| compound | symmetry | case | functional | remark | result |
|---|---|---|---|---|---|
| laurionite-type PbOHBr | - | conduction electrons | HSE06 with spin–orbit coupling | - | thermopower at 900 K for a doping level of 1e+18 cm⁻³ -720 μV/K; thermopower at 900 K for a doping level of 1e+19 cm⁻³ -522 μV/K; thermopower at 900 K for a doping level of 1e+20 cm⁻³ -326 μV/K; thermopower at 900 K for a doping level of 1e+21 cm⁻³ -142 μV/K |
| anti-NiAs-type NbN | - | absolute temperature 600 K | DFT (r2SCAN) | - | size of cubic forces relative to harmonic forces in per cent for classical thermal motion 15; percentage share of four-phonon interactions in the scattering of heat-conducting phonons 13; percentage contribution of tunneling to thermal conductivity 0.00 |
| hexagonal WSi2 | P6222 | - | r2SCAN with spin–orbit coupling | The undoped crystal's own electrons and holes change the coefficient by 10 μV/K or more up to 10¹⁹ per cm³ at 300 K, up to 10²⁰ at 600 K and up to 10²⁰ at 900 K, and the second set's often at heavier doping and lower temperature too. Those values, of which some even have their sign reversed, hang on the gap, and on giving electrons and holes the same relaxation time. HSE06 gives these bands a gap of 0.41 eV | thermoelectric power of the undoped crystal at 300 K -17 μV/K; thermoelectric power of the undoped crystal at 600 K -11 μV/K; thermoelectric power of the undoped crystal at 900 K 6 μV/K |
| Rb2PtTe2 | Immm | - | r2SCAN+rVV10 | - | average self-force constant of Rb 28 N/m; average self-force constant of Pt 162 N/m; average self-force constant of Te 109 N/m |